First-principles data

Mo4 Ta1 W1 [Amm2] by r2SCAN meta-GGA → V/N 16.0 A^3/atom
Hf1 Mo3 Nb2 [Cmmm] by DFT (PBEsol) → V/N 16.7 A^3/atom
ThCr2Si2-type BaRh<sub>2</sub>As<sub>2</sub> by rSCAN → V/N 21.4 A^3/atom
Cs1 Ir1 Se2 [P-3m1] by r2SCAN+D3(BJ)-ATM → V/N 25.5 A^3/atom
Ba2 F1 O3 Sc1 [P4/nmm], -1.6% uniaxial strain along [001] by r2SCAN+SOC → V/N 16.6 A^3/atom
Ir1 Pd7 [Fm-3m] by DFT (PBEsol) → V/N 14.4 A^3/atom
WPtAu [P4/nmm] by MACE-MPA-0 (machine-learned potential) → V/N 16.5 A^3/atom
Cd1 Ge1 Na2 Se2 Te2 [C2] by BLYP+D3(BJ) (remark: doubtful: it relaxed to a cell whose proportions differ from the given one's by over 8%) → V/N 26.8 A^3/atom
Al1 In1 Pd4 Sc6 [I4/mmm] by DFT (PBEsol) → V/N 18.5 A^3/atom
In2 Ti5 W1 [I4/mmm] by PET-OMat-S (machine-learned potential) → V/N 18.0 A^3/atom
La1 Sn2 [I4<sub>1</sub>/amd] by DFT (PBEsol) → V/N 29.8 A^3/atom
Ge1 Pb2 Sn1 [Pmm2], at 1.5 GPa by HSE06 hybrid DFT → V/N 33.9 A^3/atom
Cs1 Li1 Se1 [P-6m2] by DFT (PBEsol) → V/N 29.8 A^3/atom
TiMoC [Cm] by PET-OMAD-S (machine-learned potential) → V/N 12.3 A^3/atom
Al1 Pd3 [Immm] by r2SCAN-L → V/N 14.8 A^3/atom
Al5 As2 P2 Sb1 [Imm2], at 2 GPa by GFN1-xTB (tight binding) → V/N 21.6 A^3/atom